Simulation summary

crystal, space group, case, method, remark, result
hexagonal Zr₂ZnAgIn₂, "P6̄m2, No. 187", -, r2SCAN, -, volume per atom 20.0 Å³ per atom
CaLiPb, I4/mmm, -, PBEsol, without LO-TO splitting, maximum zone-center phonon frequency (no LO-TO splitting) 362 cm⁻¹
Ca2Li2HfSe5, C2/m, -, r2SCAN+D3(BJ), -, conduction-band effective mass 0.41 m_e
zircon (ZrSiO₄), -, biaxially strained by +3% in the (110) plane, r2SCAN+D3(BJ), -, ΔE vs. the undeformed cell 19.41 meV atom⁻¹; mean in-plane stress σ_∥ (positive = tensile) 9.346 GPa
trigonal ordered GaTe₀.₅S₀.₅, "P3̄m1, No. 164", [11̄00]–[0001] shear strain: +4.5%, rVV10, without LO-TO splitting, maximum zone-center phonon frequency (no LO-TO splitting) 286 cm⁻¹
orthorhombic InAl₃P₃Sb, "Pmm2, No. 25", biaxially strained by +1.5% in the (001) plane, PBEsol, -, volume per atom 23.9 Å³ per atom
rhombohedral Ba₂SrH₃O₃Br₃, "R3, No. 146", "uniaxial ε_[112̄0] = +2%, ε_⊥ = 0", HSE06+BSE, -, real part of the complex refractive index at 589 nm with excitonic effects 1.911
orthorhombic WSiC₂, "Pmc2₁, No. 26", -, HSE06, -, electronic density of states near the Fermi level (within about 0.2 eV) 0.221 states/eV per atom
trigonal H₂Sb₂ZrO₆, "P3̄m1, No. 164", -, rVV10, doubtful: it relaxed to a cell whose proportions differ from the given one's by over 8%, volume per atom 15.4 Å³ per atom
orthorhombic Rb₂TeS₂, "Cmc2₁, No. 36", -, PET-OMAD-S+D3(BJ) (machine-learned potential), -, volume per atom 28.3 Å³ per atom
tetragonal Mg₄NiTl, "I422, No. 97", -, HSE06, -, enthalpy of formation -0.04 eV/atom
monoclinic Pb₆S₃SeTe₂, "C2/m, No. 12", [010]–[100] shear strain: +3.6%, PBEsol, -, calculated band gap 0.22 eV